Simulation summary

PdPb7 (I4/m)
functional: r²SCAN
formation energy from the elements: -0.08 eV per atom

Ni3MnO4 (Pm-3m)
functional: r²SCAN+U
density: 6.37 g/cc
energy above the convex hull of competing phases: 41 meV atom⁻¹

KAgTe (P4/nmm)
functional: r²SCAN+rVV10
volume: 29.7 Å³/atom

Sc2Cr2O7 (C2/m)
functional: r²SCAN+U
density: 3.69 g/cc
energy above the convex hull of competing phases: 71 meV atom⁻¹

Ce2Rh3Si (R-3m)
functional: r²SCAN
density: 9.76 g/cc
energy above the convex hull of competing phases: 0 meV atom⁻¹
atomisation energy per atom: 5.80 eV per atom
DOS at the Fermi level: 0.79 per eV per atom

Na7V2O2Cl9 (Immm)
functional: r²SCAN+U+rVV10
formation energy from the elements: -2.04 eV per atom

KFePtF6 (F-43m)
functional: r²SCAN+U
calculated min. direct gap: 1.92 eV

NaNbOBr4 (P1)
functional: rev-vdW-DF2
volume: 26.8 Å³/atom